Computed values

- Ga8Se3S5 (space group Cm): BLYP+D3(BJ) (remark: doubtful: it includes the strain energy of another functional's geometry) mixing enthalpy with respect to P-6m2 GaSe and P-6m2 GaS 6.879 meV/atom